DFT results

rigid-ion Morse (force field) gives GeSi2O6 (space group C2) a V/N of 13.7 Å^3/atom.